Rh(111) (clean surface), surface Rh atom (bonded to 9 Rh, and to Si of the adsorbate; 0.1 Å above the adsorbate-free surface's top heavy atom) beside the adsorbed product of the step SiMe3(NMe2) → SiMe3* + NMe2*, coverage 1.01 per nm² by PBEsol ΔSCF on r²SCAN+rVV10 geometries (remark: its lab check passed, but had no case like this; the product may have lower forms) -> core-level Rh 3d5/2 binding energy (from the Fermi level, calibrated to one measured line) 306.95 eV, core-level Rh 3d5/2 binding-energy shift (relative to the substrate's own line) -0.27 eV